Q: What does RPBE at r²SCAN's lattice give for P_{Si}–P_{Ge} in zincblende GeSi (an ordered alloy, charge +1, C3v symmetry, local vibrational mode: the only one, 2-fold degenerate)?
A: The ω_harm (64-site cell, 1 k-point) is 436 1/cm.

Q: What does HSE06-D3(BJ)//r²SCAN+rVV10 give for the reaction Cu* + 2 Cl* + CF3COOH(g) → Cu vacancy + CuCl(CF3COO)(g) + HCl(g) at a top Cu atom (originally bonded to 4 Cl) on (001) surface of CuCl2 (1.67 nm² surface cell) (remark: r2SCAN+rVV10 missed its lab check on which materials etch; a lower magnetic state may exist; its electronic state is in doubt)?
A: The total reaction energy per atom removed is 3.84 eV.

Q: What does r²SCAN+rVV10 give for a freestanding Al2O3 thin film with (010) surfaces and 12 cation layers derived from the bulk θ structure (C2/m) (indexed with a = 11.8 Å, b = 2.9 Å, c = 5.6 Å, no adsorbates) (remark: not checked against measurements)?
A: The diagonal component of the surface stress tensor along the 5.61 Å cell edge (tension positive) is -0.40 N/m, the diagonal component of the surface stress tensor perpendicular to the 5.61 Å lattice vector (tension taken as positive) is 3.41 N/m and the absolute value of the shear surface stress τxy with x parallel to the 5.61 Å lattice vector is 0.56 N/m.

Task: estimate the r²SCAN+rVV10 result for the band of the rock of NH2 bonded to Si (the lower in wavenumber of 2 such; one mode per cell) at the reacting site after the step N-H* + HfCl4 → N-HfCl3* + HCl on amorphous Si3N4 with surface NH2 (4.3 nm⁻²) and NH (4.3 nm⁻²) (cell area 1.2 nm²) (remark: one small patch, and a learned potential made the glass; the product may have lower forms).
Answer: assigned motion's contribution to the vibrational band 44 %